Simulation summary

Formula; Symmetry; Method; ΔEf [eV/atom]
hexagonal Ru3AgSi2; P6/mmm, hexagonal; vdW-DF-cx; 0.21